Calculated properties

We ran HSE06 on Cs2HAuCl6 (I4/mmm) and found that its calculated bandgap energy is 2.92 eV.
We ran HSEsol on Be4OsGe (F-43m) (in the unit cell of Be4FeGe) and found that its calculated bandgap energy is 0.00 eV.
We ran EAM (force field) on hcp aluminium and found that its bulk modulus B is 82 GPa. When Al (Fm-3m) is measured, the bulk modulus is 75 GPa (pure, soft).
When Pd4Cu3Pb (I4/mmm) is calculated with PBEsol, the formation energy per atom is -0.17 eV/atom.